{"compound": "gallium monoarsenide", "space_group": "F-43m, no. 216", "system": "substitutional S on the As site at the (111) extrinsic stacking fault, defect charge of +1", "method": "r²SCAN (VASP)", "Bader charge of S (on the site nearest the fault plane) [e]": -0.9, "shortest S-Ga distance (on the site nearest the fault plane) [Å]": 2.488, "displacement of S off its site (on the site nearest the fault plane) [Å]": 0.00, "Bader charge of S (far from the fault) [e]": -0.9, "shortest S-Ga distance (far from the fault) [Å]": 2.490, "displacement of S off its site (far from the fault) [Å]": 0.00}
{"compound": "carborundum", "space_group": "F-43m, no. 216", "system": "S substituting for C at an intrinsic stacking fault (ISF) on (111), defect charge of 0", "method": "r²SCAN (VASP)", "remark": "the charge may not stay on the guest", "Bader charge of S (on the site nearest the fault plane) [e]": -1.6, "shortest S-Si distance (on the site nearest the fault plane) [Å]": 2.180, "displacement of S off its site (on the site nearest the fault plane) [Å]": 0.03, "Bader charge of S (far from the fault) [e]": -1.6, "shortest S-Si distance (far from the fault) [Å]": 2.188, "displacement of S off its site (far from the fault) [Å]": 0.00}
{"compound": "elemental tantalum", "space_group": "Im-3m, no. 229", "system": "substitutional S solute on the Ta site at a coherent (112) twin boundary, with an in-plane translation away from the ideal structure", "method": "DFT-r2SCAN", "Bader charge of S (on the site nearest the fault plane) [e]": -1.39, "distance from S to its nearest atom (on the site nearest the fault plane) [Å]": 2.475, "Bader charge of S (far from the fault) [e]": -1.33, "distance from S to its nearest atom (far from the fault) [Å]": 2.499, "relaxation volume (far from the fault) [Å³]": -1.0}
{"compound": "hydrogen-passivated Si(100)-2×1 surface with a single H on every dimer atom", "system": "S atom (in O2S; bonded to 2 O, and to Si of the surface) of reacted SO2 (inserted into a surface Si-Si bond), adsorbate coverage of 0.85 per nm²", "method": "r²SCAN on r²SCAN+rVV10 geometries", "remark": "other products may be lower; less sure, as electrons probably drifted into a level that the hole pulls down", "Bader charge of S (with the core hole, counting its charge) [e]": 1.04, "adsorbate's gain of Bader electrons with the core hole (which overstates the charge transfer)": 0.49}
{"compound": "bare W(110) surface", "system": "S atom (bonded to H and C, and to 2 W of the surface) of intact adsorbed MeSH, adsorbate coverage of 0.88 per nm²", "method": "r²SCAN on r²SCAN+rVV10 geometries", "remark": "at best metastable, as a reacted form is lower", "Bader charge of S (ground state) [e]": -0.21, "Bader charge of S (with the core hole, counting its charge) [e]": -0.39, "adsorbate's gain of Bader electrons with the core hole (which overstates the charge transfer)": 0.77}
{"compound": "2H-moly disulfide", "system": "complex formed by a H interstitial and S-site C, 2H polytype, at the measured lattice, charge -1, atom: S with 3 Mo at 2.40 Å and 1 C at 2.75 Å, 2.8 Å from the defect", "method": "DFT-r2SCAN", "Bader charge of S (ground state) [e]": -0.63, "change in the Bader charge of S (from the perfect crystal) [e]": 0.00}
{"compound": "bare Ru(0001)", "system": "S atom (bonded to H and C, and to 2 Ru of the surface) of intact adsorbed HexSH, coverage 0.99 per nm²", "method": "r²SCAN on r²SCAN+rVV10 geometries", "remark": "at best metastable, as a reacted form is lower", "Bader charge of S (ground state) [e]": -0.03, "Bader charge of S (with the core hole, counting its charge) [e]": -0.24, "adsorbate's gain of Bader electrons with the core hole (which overstates the charge transfer)": 0.81}
{"compound": "Al3Sc", "space_group": "Pm-3m", "system": "interstitial S, most stable site, S next to 5 Al, host Al displaced off the lattice sites", "method": "DFT-r2SCAN", "Bader charge of S [e]": -2.11, "Bader volume of S [Å³]": 23.0}
{"compound": "TiN(111), with a full layer of O in the places of the next N, and H on one O in three", "system": "S atom (in CH3O3S, which has no bond to the surface; bonded to 3 O and C; accepting an H bond from O) of reacted MeSO3H (split into CH3O3S (with no bond to the surface) and H (on O)), coverage 1.08 per nm²", "method": "r²SCAN on r²SCAN+rVV10 geometries", "remark": "an idealized termination; other products may be lower; the hole is probably overscreened in this small cell", "Bader charge of S (with the core hole, counting its charge) [e]": 2.37, "adsorbate's gain of Bader electrons with the core hole (which overstates the charge transfer)": 0.25}
{"compound": "gaseous hydrogen sulfide (H2S)", "system": "S atom (bonded to 2 H), free molecule", "method": "r²SCAN on r²SCAN+rVV10 geometries", "Bader charge of S (ground state) [e]": 0.07, "Bader charge of S (with the core hole, counting its charge) [e]": 0.08}
{"compound": "bare Mo(110)", "system": "S atom (bonded to H and C, and to 2 Mo of the surface) of intact adsorbed MeSH, coverage 0.89 per nm²", "method": "r²SCAN on r²SCAN+rVV10 geometries", "remark": "at best metastable, as a reacted form is lower", "Bader charge of S (ground state) [e]": -0.20, "Bader charge of S (with the core hole, counting its charge) [e]": -0.38, "adsorbate's gain of Bader electrons with the core hole (which overstates the charge transfer)": 0.77}
{"compound": "bare, unpassivated amorphous InGaZnO4", "system": "S atom (in SH; bonded to H, and to 2 Zn of the surface) of reacted H2S (split into SH (on Zn) and H (on O)), adsorbate coverage of 0.86 per nm²", "method": "r²SCAN on r²SCAN+rVV10 geometries", "remark": "one small patch, and a learned potential made the glass; other products may be lower", "Bader charge of S (ground state) [e]": -0.38, "Bader charge of S (with the core hole, counting its charge) [e]": -0.28, "adsorbate's gain of Bader electrons with the core hole (which overstates the charge transfer)": 0.39}